Computed values

Formula  Symmetry  Functional  Remark  Result  experiment
F3 Fe2 O5 V2  Pm, No. 6  r2SCAN+U  -  volume per atom 10.8 A^3/atom  -
Au1 H2 Na1  R-3m, No. 166  r²SCAN  -  magnetic moment 0.00 μ_B/atom  -
La1 Lu1 S3  Cmcm, No. 63  GGA-PBE  -  calculated smallest direct gap 1.22 eV  -
Ir4 Sr3 Zn8  I4/mmm, No. 139  r2SCAN+rVV10  -  compression modulus 83 GPa  -
Na2FeScS4  P2/m  r²SCAN  -  E_f -1.41 eV atom⁻¹  -
H₂Si₂CO₃  C2, No. 5  HSE06  -  calculated electronic band gap 7.31 eV  -
Cs1 Sc1 Se2  P6₃/mmc, No. 194  r2SCAN+rVV10  -  D_calc 4.86 g/cc; decomposition energy (negative if stable) -32 meV/atom; cohesion energy 4.47 eV atom⁻¹  -
K4Ba2MnSi2  Amm2  r²SCAN  -  calculated electronic band gap 0.00 eV  -
CoRh2Se4  C2/m  r²SCAN  -  D_calc 7.41 g/cc; cohesion energy 4.11 eV atom⁻¹  -
Be3B2O6  C2  HSE06  -  calculated smallest direct gap 8.32 eV  -
Bi1 Ca2 O6 V1  Cmc2₁, No. 36  r2SCAN+rVV10  -  compression modulus 78 GPa  -
TiS2  P21/m  GGA-PBE  -  D_calc 3.22 g/cc; decomposition energy (negative if stable) 97 meV/atom; cohesion energy 5.01 eV atom⁻¹  TiS2 (CdI2 type, P-3m1): cohesive energy = 326.2 kcal/mol; TiS2 (hexagonal, P-3m1): density = 3.22 g/cm³
Cu2 K1 S4 V1  Ama2, No. 40  r2SCAN+rVV10  -  D_calc 3.35 g/cc; decomposition energy (negative if stable) -9 meV/atom; cohesion energy 4.26 eV atom⁻¹  -
Ba2 La1 O6 Ru1  P2₁, No. 4  r²SCAN  -  magnetic moment 0.00 μ_B/atom  -
Cu1 Sc1 Se2  P3m1, No. 156  r2SCAN+D4  -  D_calc 5.35 g/cc; decomposition energy (negative if stable) 13 meV/atom  Cu1 Sc1 Se2 (trigonal, P-3): density = 5.39 g/cm³ (X-ray)
Ir5 Se8 Tl1  C2/m, No. 12  r2SCAN+rVV10  -  E_f -0.27 eV atom⁻¹  -
Cl3 Li1 Ti1  C222, No. 21  r2SCAN+U+rVV10  -  E_f -1.93 eV atom⁻¹  -
β-MnS  F-43m  r2SCANh  -  calculated smallest direct gap 3.25 eV; D_calc 3.32 g/cc  density = 3.289 g/cm³ (β)
Ag2SnTe3  Cc  r2SCAN+rVV10  -  D_calc 6.05 g/cc; decomposition energy (negative if stable) 39 meV/atom; cohesion energy 3.01 eV atom⁻¹  -
SiS2OF6  P1  r2SCAN+D4  -  E_f -2.19 eV atom⁻¹  -
F6 Na2 Rb1 Sc1  P2₁, No. 4  HSE06  -  calculated electronic band gap 9.03 eV  -
Be1 F4 Li1 Rb1  P31c, No. 159  r²SCAN  -  high-frequency dielectric constant ε∞ (r2SCAN) 1.84  -
NiMn2Se3  P63/mcm  r2SCAN+rVV10  the magnetic order is undecided  largest local moment 4.30 μB  -
B1 F5 Pd1  P-1, No. 2  r²SCAN  -  E_f -2.33 eV atom⁻¹  -
Al1 Co3 Fe4 O12  R3c, No. 161  r2SCAN linear response, mean field  -  linear-response MFA antiferromagnetic transition temperature T_N 849 K  -
Ir6 Mn6 W1  I4/mmm, No. 139  r²SCAN  -  volume per atom 14.0 A^3/atom  -
I2 O1 Ti1  Imm2, No. 44  HSE06+D3  -  calculated electronic band gap 1.25 eV  -
Ag1 Te2 Y1  P3m1, No. 156  HSE06  -  calculated smallest direct gap 2.48 eV; D_calc 5.86 g/cc; decomposition energy (negative if stable) 11 meV/atom  density = 6.6 g/cm³ (trigonal, CuScS2 type, X-ray)
α-potassium superoxide  -  GGA-PBE  -  E_f -0.86 eV atom⁻¹  formation enthalpy = -283 kJ/mol (298 K)
O6 Rb1 Ta1 W1  Imma, No. 74  HSE06  -  calculated electronic band gap 4.23 eV  O6 Rb1 Ta1 W1 (Fd-3m): band gap = 3.8 eV (powder)
Cr2CCl2  P-3m1  r2SCAN+rVV10  -  D_calc 4.23 g/cc; cohesion energy 4.44 eV atom⁻¹  -
Li4 Mg1 N2  R-3m, No. 166  r²SCAN  -  magnetic moment 0.00 μ_B/atom  -